Computed values

parallel GaSe-type AlS/PtS$_2$ heterobilayer (AlS on top) in AbC/AbbA stacking, bottom-up stacking notation, uppercase anions, strained into a commensurate 1×1 cell
functional: optB86b-vdW
remark: not checked against measurements
vacuum-aligned VBM (upper-side vacuum): -5.981 eV
CBM energy referenced to the top-surface vacuum level: -4.470 eV

otherwise clean GaN(10-10), reaction OH* + H* → O* + H2(g) (elimination from an adsorbed fragment; the group's H leaves with the other site's H, and its O atom bonds to that site) at two bonded surface atoms (Ga-OH and N-H), 1.32 nm² cell
functional: transition-state theory on RPBE//r2SCAN+rVV10
remark: not checked against measurements
log10[k(700 °C)/s⁻¹]: -10.4
log10[k(900 °C)/s⁻¹]: -6.4
log10[k(1100 °C)/s⁻¹]: -3.7

low-cristobalite SiO$_2$(101) with 4.9 single silanol groups per square nanometre, reaction O-Co(C5H5)* + N2H4 → O-Co(NHNH2)* + CpH (co-reactant's ligand exchange; following O-H* + CoCp2 → O-Co(C5H5)* + CpH; the grafted Co is bonded to one O and one OH of the surface), lateral cell area of 1.63 nm²
functional: HSE06-D3(BJ)//r2SCAN+rVV10
remark: r2SCAN+rVV10 missed its lab check on barriers; a lower path may exist; a spin crossing wasn't calculated; its electronic state is in doubt; the reference surface isn't in its lowest form
ΔE‡ measured from the infinitely separated reactants: 0.64 eV

the aqueous cleavage of the Si-Si bond of SiF2-Si on an edge of a ten-atom cage cut from silicon and capped with H, as on a (100) face (a cluster model of silicon) by F⁻ with NH4⁺, 3 further explicit waters, etchant at 1 mol/L, its parts already together, associative path
functional: LC-ωPBE-D3(BJ)/SMD//B3LYP-D4
remark: this method missed its lab check
complexation free energy at 25 °C (reactant complex minus separated reactants): 16.0 kJ mol⁻¹
Gibbs free energy of the first transition state (Si-F bond formation) relative to the separated reactants at 25 °C: 20.5 kJ mol⁻¹
ΔG for forming the first intermediate, an adduct, from the separate reactants at 25 °C: -6.2 kJ mol⁻¹
G(INT2) − G(separated reactants) at 25 °C (bond broken, new group on the center): 65.8 kJ mol⁻¹
G(Int3) − G(separated reactants) at 25 °C (Int3: bond cleaved, new group on the centre): 51.2 kJ mol⁻¹
ΔG‡ of TS4 (H transfer) measured from the separated reactants at 25 °C: 52.8 kJ mol⁻¹

ZnInGaO$_4$ (indium gallium zinc oxide) in R3m, vanadium substitutional on In, ordered supercell, q = +1, 1 unpaired e⁻, free carriers excluded as phonon scatterers, 1×10²⁰ defects/cm³, averaged over all directions
functional: r2SCAN + T-matrix and Boltzmann transport
remark: this method missed its lab check on dopants that give free carriers; the defect's scattering is probably a little low; leaves out scattering by the defect's spin or reorientation; the change in the bonds probably reaches beyond the atoms calculated; the real, disordered material conducts heat much less well
lattice thermal conductivity κ$_L$ at 300 K including only the force-constant perturbation of the defect: 20.5 W/m-K

titanium substituting for gallium near the interface of amorphous Al$_2$O$_3$ on amorphous InGaZnO$_4$, at a depth of 0.5 Å in amorphous InGaZnO$_4$ from interface 2, 5-fold coordinated by O
functional: DFT-HSE06
remark: one site in one model; this method missed its lab check
isotropic part of the 47Ti hyperfine tensor at the atom with the largest spin, charge state 0: 24.0 MHz

zinc-blende GaP in F-43m, O on P's site next to Si on Ga's site, charge -1, spin 1/2, about C1 symmetry, nucleus: Ga with 3 P at 2.42 to 2.57 Å and 1 Ga at 2.81 Å, 2.81 Å from the atom with the most spin
functional: DD-PBE0 on HSE06 geometries
remark: this charge is never the stable one; the isotropic part lacks core polarization
⁶⁹Ga isotropic hyperfine coupling: 1905 MHz
⁶⁹Ga anisotropic hyperfine parameter b (A∥ = a + 2b): 16.1 MHz

P42/nmc tetragonal Hf$_{0.5}$Zr$_{0.5}$O$_2$ containing 9.38% yttrium and 9.38% vanadium on the metal sites, σ = 0, single SQS configuration, Hf$_{13}$Zr$_{13}$Y$_3$V$_3$O$_{64}$
functional: r2SCAN+rVV10
ρ: 7.636 g/cm³
effective phonon frequency of the polar modes: 228 1/cm

amorphous Si4O5N2, reaction Si-O + HCl → Si-Cl + H-O of one molecule with one Si-O bond, at one 1.61 Å bond picked as typical, with the attacked Si bonded to 2 O and 2 N, and the leaving O to 2 Si at an angle of 167° to the bond
functional: rev-vdW-DF2 on r2SCAN+rVV10 geometries
remark: barely checked against measurements; a learned potential made the glass; probably about 0.2 eV too low, to judge by coupled cluster on molecules; the highest of 2 saddles; a higher saddle may lie on the way
E$_{TS}$ (vs. free gas + empty glass): 1.47 eV
barrier height from the molecule's lowest-energy configuration adjacent to the bond: 0.90 eV

the reaction MoOCl4* → MoCl4* + O* on Mo(110) precovered with 10.7 CO per nm², 1.12 nm² cell
functional: harmonic transition-state theory on rev-vdW-DF2
remark: this method missed its lab check on clean surfaces' barriers; a pose with a barely broken bond is lower; an adsorbed state may be short-lived; it may split as it lands; the layer rearranges into a higher form than its reference, and a lower one may exist; only an estimate, as no saddle converged
decadic logarithm of the forward rate coefficient in s⁻¹ at 200 °C: 10.0
decadic logarithm of the forward rate coefficient in s⁻¹ at 300 °C: 10.1
decadic logarithm of the forward rate coefficient in s⁻¹ at 400 °C: 10.1

Al(CH$_3$CH(CH$_2$)CH$_3$)Cl/Ni$_2$Al$_3$(10-11) (Al termination)
functional: optB88-vdW//rev-vdW-DF2
remark: the same calculation in rev-vdW-DF2 missed its lab check
energy of formation from Al(s), CH$_4$(g), HCl(g) and H$_2$(g): -0.13 eV

antiferrodistortive strontium titanate, Mo substitutional on Ti ($\mathrm{Mo_{Ti}}$), M$_{tot}$ = 2 μ_B at q = 0, M$_{tot}$ = 3 μ_B at q = -1
functional: DFT-r2SCAN
remark: the carrier changes its orbital on the way; depends on the cell's size; may include a distortion of the host itself; such barriers missed their lab check, and real ones can be far lower
height of the crossing point above the initial-state minimum in the configuration coordinate diagram, electron capture at q = 0: 0.07 eV
Marcus barrier for electron capture in charge state 0: 0.07 eV
Marcus activation energy for hole capture by the defect in charge state -1: 1.32 eV

sapphire (alumina), Zr substitutional on Al next to a Zn substitutional on Al ($\mathrm{Zr_{Al}}$–$\mathrm{Zn_{Al}}$), charge -1, spin 1/2, about C1 symmetry, nucleus: O with 3 Al at 1.82 to 1.94 Å and 1 Zr at 2.09 Å, 2.09 Å from the atom with the most spin
functional: DD-PBE0 on HSE06 geometries
isotropic ¹⁷O HFCC: 1.21 MHz
¹⁷O anisotropic HFCC A$_{aniso}$ (A∥ = A$_{iso}$ + 2A_aniso): -5.06 MHz
C$_Q$(¹⁷O): -2.71 MHz
Voronoi spin population of the atom: 0.061 electrons

bilayer of MoSiGeN4 (N-Si-N-Mo-N-Ge-N from the bottom) on MoSiGeN4 (N-Ge-N-Mo-N-Si-N from the bottom) sliding from AbBcBbA BaAcAaB to AbBcBbA CbBaBbC stacking, site order: bottom to top, uppercase = anion
functional: rev-vdW-DF2
remark: not checked against measurements; this method probably binds layers somewhat too strongly
interlayer binding energy (in AbBcBbA BaAcAaB stacking): 26.14 meV/Å²
sliding barrier (out of AbBcBbA BaAcAaB stacking): 48.40 meV per unit cell
sliding barrier per area (out of AbBcBbA BaAcAaB stacking): 6.400 meV/Å²
sliding barrier (out of AbBcBbA CbBaBbC stacking): 0.44 meV per unit cell

P42/nmc Hf$_{0.5}$Zr$_{0.5}$O$_2$ containing 6.25 cation% Al, 3.12 cation% Ti and compensating vacancies on 1.56% of O sites, σ = 0, single SQS configuration, Zr$_{15}$Hf$_{14}$Al$_2$TiO$_{63}$
functional: DFT-HSE06
remark: not checked against measurements; the tetragonal cell is distorted, and is tetragonal only on average
calculated E$_g$ (counting any defect levels): 5.00 eV

interstitial H at the Σ5 (310)[001] symmetric tilt grain boundary in rock-salt TiN, solute concentration at the boundary of 1 atom/0.57 nm²
functional: DFT-PBEsol
remark: not checked against measurements
segregation energy at the most stable site, relative to an interstitial site in bulk TiN (negative = favourable): -2.33 eV

amorphous oxide of In and Zn in the atomic ratio 2:1, In atom (neighbours O at 2.07, 2.13, 2.17, 2.29 and 2.31 Å; H at 1.87 Å; nearest metal Zn at 3.22 Å; 1.87 Å from the defect) at an O vacancy holding two H (charge 0; as two H on metals; the missing O was bonded to 4 In; nearest metals In at 1.9 Å, In at 2.1 Å, In at 2.4 Å, In at 2.6 Å and In at 3.4 Å)
functional: DFT-r2SCAN
remark: not checked against measurements; a learned potential made the glass; with the core hole its sign may differ
initial-state In 1s core-level shift (CLS) from the mean In binding energy in the defect-free film: -0.28 eV
initial-state In 1s core-level shift (CLS) from the same atom's binding energy in the pristine structure: 0.38 eV

aqueous cleavage of the In-O bond of [In(OH)3-OSi(OH)3]⁻ (a cluster model of a silicate of In) by H2O2 (keeping its O-O bond), 3 additional explicit waters, etchant concentration 1 mol/L, via initial coordination of the entering group to the metal
functional: ωB97M-V/SMD//B3LYP-D4
remark: this method missed its lab check; includes the metal's uptake of water; the metal may hold too few waters; forms with a further bridge, which can be much lower, were left out
Gibbs energy ΔG of the post-reactive complex relative to the reactants at infinite separation (25 °C): 5.2 kJ mol⁻¹

bare Cu(111), N atom (bonded to 2 C and Hf; N-C 1.45 Å, N-Hf 2.04 Å) of intact adsorbed Hf(NEtMe)4, coverage 0.67 per nm²
functional: PBEsol ΔSCF on r2SCAN+rVV10 geometries
remark: its lab check passed, but had no case like this
N 1s binding energy (referenced to the Fermi level, calibrated to one measured line): 397.99 eV

thermal ALD of NiAl on Al/Ni-terminated NiAl(110) from Ni(iPr-dad)2, then Al(N(CH3)2)3, then H2, doses: 10 Pa for 2 s then 100 Pa for 10 s then 100 Pa for 10 s, with 5 s purges, iPr-dad: 1,4-diisopropyl-1,4-diazabutadiene
functional: a mean-field microkinetic model on optB88-vdW//rev-vdW-DF2 (worse than guessing on published processes)
remark: this model missed its lab check; the model has no sink for the precursor's carbon, so any that stays limits growth; no growth of NiAl, with solid AlN favoured; that may be false, as this functional puts deposition too far uphill; not yet steady
net areal density of Al atoms added per cycle at 200 °C: 0.00 atoms/nm²

aqueous-phase Si–O bond breaking by OH⁻ in the Si(OH)$_3$-OC$_2$H$_5$ cluster modelling deposited SiO$_2$, 1 M etchant, 3 more waters treated explicitly, associative channel
functional: PBE0-D3(BJ)/SMD//B3LYP-D4
remark: this method missed its lab check; the change with temperature is unreliable
log10 of the Eyring rate constant per bond (s⁻¹) at 80 °C and 1 M etchant: 4.5

vertical stack of monolayer ZrSe$_2$ (top) and polar monolayer CuBiP$_2$Se$_6$ (bottom), √3×√3-on-1×1 stacking rotated by 30°, strain put on the polar layer, its polarization switched from pointing away from ZrSe$_2$ to pointing toward it
functional: optB86b-vdW
remark: not checked against measurements; sensitive to the choice of valence shells
energy change per unit area: -0.28 meV/Å^2

amorphous InGaZnO_x (In/Ga/Zn molar ratio 3/2/1), Ga atom (neighbours O at 1.82, 1.88 and 1.94 Å; H at 1.51 Å; nearest metal Zn at 2.76 Å; 1.51 Å from the defect) at an O vacancy holding two H (charge 0; as two H on metals; the missing O was bonded to 1 In and 2 Ga; nearest metals Ga at 2.1 Å, In at 2.1 Å, Ga at 2.4 Å, Ga at 3.2 Å and In at 3.7 Å)
functional: LAK ΔSCF on r2SCAN geometries
remark: not checked against measurements; a learned potential made the glass
ΔE$_B$(Ga 2p) with respect to the pristine-film Ga average: -0.04 eV

isolated slab with 6 metal-atom layers built from bulk P42/nmc ZrO$_2$ in the (101) orientation, indexed on a 3.6 × 3.6 × 5.2 Å cell, with 2 H2O taken up on each face, doped with 1 La for Zr and 1 interstitial H per 45 Å² cell, dopants in the second cation layer
functional: r2SCAN+rVV10
remark: not checked against measurements
⟨ECoN⟩ of La: 7.7
average La–ligand distance in the first coordination shell: 2.442 Å
average Bader charge on the lanthanum atoms: 2.17 e
distance between the closest pair of La and H atoms: 3.37 Å
average change in bond vectors far from the dopants: 0.01 Å

NbCl$_5$ on clean monoclinic HfO$_2$(-111), molecular adsorption, coverage 0.76 nm⁻²
functional: RPBE-D3//r2SCAN+rVV10
remark: not checked against measurements; at best metastable, as a reacted form is lower in r2SCAN+rVV10
energy of adsorption, negative when adsorption is favorable: -2.72 eV

TaN in P-62m, P migration by the interstitial mechanism, at rest P takes a site of N and pushes that atom out, in the fastest direction, along [001], under 1 bar each of PH3 and H2, as if the solution stayed dilute and no compound formed
functional: r2SCAN+rVV10 + harmonic transition-state theory on rescaled r2SCAN geometries and vibrations
remark: not checked against measurements; the small cell strains the interstitial, raising its energy; the small cell strains the saddle, raising its energy; one saddle of the network is mostly a move of host atoms, with an assumed prefactor; a lower path may have been missed
log₁₀[Φ/(atoms m⁻¹ s⁻¹)] at 100 °C: -105.3
log₁₀[Φ/(atoms m⁻¹ s⁻¹)] at 400 °C: -48.5
log₁₀[Φ/(atoms m⁻¹ s⁻¹)] at 800 °C: -22.0

an O vacancy near the interface of amorphous ZrO2 on amorphous SiO2, 5.7 Å into the amorphous ZrO2 from interface 2, at a site bonded to 3 Zr, Fermi level at the VBM of amorphous ZrO2, against O2 molecules
functional: HISS
remark: one site in one model; not checked against measurements
ΔH$_f$ (q = +1): 2.55 eV
ΔH$_f$ (q = 0): 6.64 eV
ΔH$_f$ (q = -1): 11.98 eV
ΔH$_f$ (q = -2): 17.48 eV

the reaction CH3OH* → CH3O* + H* on Ru(0001) precovered with 2.9 PF3 per nm², 1.02 nm² cell
functional: RPBE//rev-vdW-DF2
remark: not checked against measurements
reaction energy for separately adsorbed reactants and products: -0.31 eV

OSG (SiCOH) with one methyl group per Si atom (modeled as Si$_{22}$C$_{22}$O$_{33}$H$_{66}$), one Cl2 molecule, single-cell bottleneck, center-to-nearest-atom distance 1.09 Å in the pristine glass, closest approach 2.66 Å between Cl and H
functional: rev-vdW-DF2 on r2SCAN+rVV10 geometries
remark: not checked against measurements; the glass is a bond-switching model; for the intact gas, which may also react with the glass; a lower path may be missing
E$_a$ for permeation (highest transition state on the easiest route through the glass vs. the free gas): 1.18 eV
diffusion energy barrier ΔE$_{diff}$ (top of the easiest pathway through the glass, with the lowest-energy site as zero): 1.51 eV

the first transition state in the aqueous cleavage of the Si-N bond of SiF3-NHSi(OH)3 (a cluster model of silicon nitride) by H3PO4, 3 further explicit waters, etchant at 1 mol/L, associative path; at this point: Si-O forms
functional: B3LYP-D4/C-PCM
remark: the vibrations don't confirm a saddle
Si(central)–N(leaving) bond length: 1.679 Å
absolute value of the imaginary frequency: 26 1/cm
Si-O distance (forming bond): 2.619 Å
angle between the forming bond and the leaving-group bond: 82 deg

an N dangling bond (backed by two Al and one Ga) with Se in place of the N near the interface of SiO2 on the polar faces of Al0.25Ga0.75N, 1.0 Å into the Al0.25Ga0.75N from interface 2, the N face, (000-1), of Al0.25Ga0.75N against SiO2
functional: DFT-r2SCAN
remark: one site in one model; one charge is only metastable; the same calculation in HSE06 missed its lab check
thermodynamic charge transition level ε(+1/0) referenced to the Al$_{0.25}$Ga$_{0.75}$N valence band maximum: -0.02 eV

iron substituting for indium near the interface of amorphous HfO$_2$ on amorphous In$_2$O$_3$, 3.0 Å into the a-In$_2$O$_3$ from interface 1
functional: DFT-HSE06
remark: one site in one model; shallow levels aren't counted; includes a wider rearrangement of the stack
stable charge state at the VBM of amorphous In$_2$O$_3$: 3 e
thermodynamically stable charge state for E$_F$ at the a-In$_2$O$_3$ CBM: 0.00 e